Calculated properties

Q: What does RPBE//rev-vdW-DF2 give for the splitting of surface-bound HCHO into surface-bound CH2 and O on the rhodium (111) surface already carrying 1.9 cyclopentadienyl ligands per square nanometer (periodic surface cell of 1.57 square nanometres) (remark: the clean surface's cell may differ in width)?
A: The energy of the transition state less that on the clean surface, both relative to the gas is 0.07 eV.

Task: estimate the rev-vdW-DF2 result for the band of the Si-O stretch of O bonded to Hf and Si (mixed with the Hf-O stretch of O bonded to Hf and Si; motion of the slab's own bonds; one mode per cell) at the reacting site after the step O-HfCl3* + glycol → O-HfCl2(OCH2CH2OH)* + HCl (earlier: HfCl4 binds at O-H and loses Cl as HCl) on SiO2(101) (α-cristobalite, 4.9 single silanols/nm²) (slab model with a cell area of 1.6 nm²) (remark: the product may have lower forms).
Answer: mean length of the stretching bonds 1.626 Å

Q: What does r2SCAN+rVV10//rev-vdW-DF2 give for bond scission in SiHF2* yielding SiF2* + H* on Si-terminated HfSi(210) (axes chosen so that b < c < a) (remark: the same calculation in rev-vdW-DF2 missed its lab check)?
A: The activation barrier from the adsorbed reactant is 0.26 eV.

Q: What does TASK give for interstitial N near the interface of amorphous Al2O3 on amorphous InGa3Zn2O8 (0.7 Å into the amorphous InGa3Zn2O8 from interface 2, bonded to 1 In + 2 O at charge +3, bonded to 1 Ga + 1 O + 2 Zn at charge -1) (remark: one site in one model; includes a wider rearrangement of the stack; the same calculation in HSE06 missed its lab check)?
A: The effective correlation energy U (charge +1) is 0.61 eV and the effective correlation energy U (charge 0) is 0.59 eV.

Task: estimate the RPBE//rev-vdW-DF2 result for the deposition of one formula unit of solid MoSi2 from one MoF6(g) and 7/2 SiH2I2(g), releasing 3/2 SiF4(g) and 7 HI(g) (remark: this method missed its lab check, putting depositions too far uphill).
Answer: electronic reaction energy -2.92 eV, reaction free energy with each gas at 1 bar (200 °C) -5.32 eV, reaction free energy with each gas at 1 bar (300 °C) -5.76 eV and reaction free energy with each gas at 1 bar (400 °C) -6.20 eV

Q: What does harmonic transition-state theory on optB88-vdW//rev-vdW-DF2 give for the reaction Ru(CH2CHCH2)2(cod)* → Ru(CH2CHCH2)(cod)* + CH2CHCH2* on Ru(0001) precovered with 7.5 CO per nm² (1.59 nm² cell, cod: 1,5-cyclooctadiene) (remark: the same calculation in rev-vdW-DF2 missed its lab check on clean surfaces' barriers; the barrier may be too high, as the path starts above the reactants' lowest state; the saddle has no imaginary mode on a rigid slab; a lower path may have been missed; any barrier to entering the layer is left out; the saddle is mainly another motion than the bond's breaking; may be too fast, as any rise to the separated fragments isn't counted)?
A: The log10 of the reaction probability per collision from the gas (300 °C, if the layer doesn't block it) is 0.0.

Q: What does TASK give for an As vacancy near the heterointerface of In0.5Al0.5As grown pseudomorphically on In0.5Ga0.5As(001) (at a depth of 2.2 Å in the In0.5Al0.5As from interface 1, with 2 Al + 2 In as nearest neighbors) (remark: one site in one model; shallow levels aren't counted)?
A: The stable charge with the Fermi level at the VBM of In0.5Ga0.5As is 1 e and the stable charge with the Fermi level at the CBM of In0.5Ga0.5As is -1 e.

Task: estimate the r2SCAN result for InAlP2 (P-4m2) with 6.25% of the P sites occupied by C (1.4×10²¹ cm⁻³) (ordered-alloy model without spin-orbit coupling, periodic arrangement of neutral dopant atoms, undoped bulk r2SCAN cell dimensions) (remark: not checked against measurements).
Answer: Fermi level below the valence band edge (undoped host with as many holes in rigid bands) 0.297 eV and density of states at the Fermi level (undoped host with as many holes in rigid bands) 9.4e+21 per eV per cm³

Task: estimate the r2SCAN+rVV10 result for the band of the C-C stretch of CH3 bonded to C (mixed with the rock of CH3 bonded to C; the higher in wavenumber of 2 such; 3 modes per cell) at the reacting site after the step Si-H* + Hf(NEtMe)4 → Si-Hf(NEtMe)3* + HNEtMe on H-passivated Si0.5Ge0.5(100)-2×1 surface with one H atom per dimer atom (slab model with a cell area of 1.2 nm²) (remark: one random arrangement of the alloy; the product may have lower forms).
Answer: harmonic wavenumber (intensity-weighted mean) 1072 cm-1

Task: estimate the r2SCAN result for TiB2 [P6/mmm] (AlB2-type structure, in tension along [0001], other stresses relaxed).
Answer: true tensile stress (at 1% tensile strain) 4.32 GPa, true tensile stress (at 2.5% tensile strain) 10.5 GPa, true tensile stress (at 5% tensile strain) 20.0 GPa, true tensile stress (at 7.5% tensile strain) 28.6 GPa, true tensile stress (at 10% tensile strain) 36.1 GPa and true tensile stress (at 12.5% tensile strain) 42.5 GPa

Q: What does r2SCAN+rVV10 give for HfCp(NMe2)3 adsorbed on hydroxylated β-Ga2O3(010), with 5.8 terminal OH and 5.8 bridging OH per nm² (coverage 0.73 per nm², reacted: HfC11H25N3 (with H2 from the surface, on O)) (remark: not checked against measurements; other products may be lower)?
A: The reactive adsorption energy from the gas (negative if exothermic) is -2.57 eV.

Task: estimate the PBEsol ΔSCF on r2SCAN geometries result for a pair made of a substitutional Mg impurity at the Si site and a substitutional F impurity at the C site in 4H-silicon carbide (4H polytype, charge +1, on the Si site with 4 C at 1.88 to 1.89 Å and the C site with 4 Si at 1.88 to 1.90 Å, atom: F with 3 Si at 1.88 to 2.31 Å and 1 Mg at 2.06 Å, part of the defect) (remark: such values missed their lab check, which had only other elements).
Answer: core-level F 1s binding-energy shift (relative to F on C's site at charge +1) 0.32 eV

Q: What does harmonic transition-state theory on r2SCAN+rVV10//rev-vdW-DF2 give for the reaction Al(Me-amd)I2* → Al(Me-amd)I* + I* on Al/Cu-terminated η2-CuAl(001) (axes b < c < a) (Me-amd: N,N'-dimethylacetamidinate) (remark: the same calculation in rev-vdW-DF2 missed its lab check on barriers)?
A: The log10 of the forward rate constant in s⁻¹ (200 °C) is 10.8, the log10 of the forward rate constant in s⁻¹ (300 °C) is 11.0, the log10 of the forward rate constant in s⁻¹ (400 °C) is 11.2, the log10 of the backward rate constant in s⁻¹ (300 °C, per site at unit coverages) is 8.7 and the log10 of the reaction probability per collision from the gas (300 °C) is 0.0.

Q: What does rev-vdW-DF2 give for a bilayer of GaSe-type GaInS2 (S-Ga-In-S from the bottom) on GaSe-type GaInS2 (S-In-Ga-S from the bottom) midway between AbbA BccB and AbbA CaaC stacking (site letters run upward through the stack, cations lowercase and anions uppercase) (remark: not checked against measurements)?
A: The energy relative to AbbA BccB stacking is 17.10 meV per unit cell and the interlayer spacing between the facing atomic planes is 3.181 Å.

Task: estimate the r2SCAN+rVV10 result for Zn0.67Mg0.33O (wurtzite), La content 4.17% of cation sites, compensating cation vacancies 2.08% of cation sites (zero pressure, single Zn29Mg16La2O48 SQS realization, uniform (no nucleation or domain walls) switching through the layered hexagonal structure).
Answer: volume per cation site (at the transition state) 23.09 Å³, c/a ratio (at the transition state) 1.315 and theoretical band gap (at the transition state) 2.15 eV

Q: What does PBEsol on HSE06 geometries give for a pair made of a vacant Al site and a substitutional Hf impurity at the Al site in alpha-aluminum oxide (charge 0, spin 1, about C1 symmetry, nucleus: Al with 6 O at 1.84 to 1.99 Å, 3.38 Å from the atom with the most spin)?
A: The quadrupole coupling eQVzz/h of ²⁷Al is -1.83 MHz and the net spin on the atom (in its Voronoi cell) is -0.003 electrons.

Q: What does r2SCAN+rVV10//rev-vdW-DF2 give for the decomposition of adsorbed Mo(NH3)(PF3)2 to adsorbed Mo(NH3)(PF3) and PF3 over the Mo/N-terminated (001) surface of β-Mo2N (remark: this method puts whole depositions too far uphill)?
A: The reaction energy (each species adsorbed separately) is 0.69 eV.

Task: estimate the RPBE on r2SCAN geometries result for Be on Ir's site in IrSi [Pnma] (remark: not checked against measurements).
Answer: solution energy (against bulk Be and bulk Ir) 0.93 eV

Task: estimate the ωB97M-V/SMD//B3LYP-D4 result for the GeH(GeH3)(OH)-GeH3 + H2SO5 reaction in water (Ge–Ge bond oxidation, Ge cluster model) (nonconcerted oxidation, 3 additional explicit H₂O, 1 M preformed etchant complex) (remark: this method missed its lab check; probably too high, as this functional overestimates saddles with a long O-O bond).
Answer: Gibbs energy of the third transition state relative to the separated reactants (2 Ge-O bonds form, Ge-Ge breaks and O-O breaks, 25 °C) 104.0 kJ/mol

Task: estimate the HISS result for a substitutional N impurity at the O site in bixbyite indium(III) oxide [Ia-3] (spin-polarized, total moment 0 μB at charge state +5 and 1 μB at charge state +4) (remark: it has rearranged away from the named sites; an unsure charge correction; the same atoms are lower as another defect; such values missed their lab check).
Answer: emission width at 0 K (electron capture at charge +5) 0.56 eV

Task: estimate the PBEsol result for a pair made of a substitutional Re impurity at the Mo site and a substitutional C impurity at the S site in molybdenite (molybdenum disulphide) [P6_3/mmc] (2H polytype, at the measured lattice, charge 0, Cs symmetry, local vibrational mode: the highest of 3).
Answer: harmonic wavenumber 602 cm-1

Task: estimate the PBE0-D3(BJ) result for the gas-phase reaction NbCp(CO)4 → Nb(CO)4 + Cp (remark: not checked against measurements).
Answer: reaction entropy at 298 K and 1 bar 212 J/(mol K)

Task: estimate the optB88-vdW//rev-vdW-DF2 result for Ir(100) with adsorbed C6H6 (remark: the same calculation in rev-vdW-DF2 missed its lab check on binding energies).
Answer: harmonic free energy of adsorption at 10 Pa (200 °C) -1.62 eV, harmonic free energy of adsorption at 10 Pa (300 °C) -1.36 eV and harmonic free energy of adsorption at 10 Pa (400 °C) -1.09 eV

Q: What does binary-encounter-Bethe (BEB) theory on G0W0 levels//ωB97X-D3(BJ) give for gaseous InMe(iPr) (name: isopropyl(methyl)indium) (remark: not checked against measurements)?
A: The electron energy at the peak of the ionization cross section is 70 eV.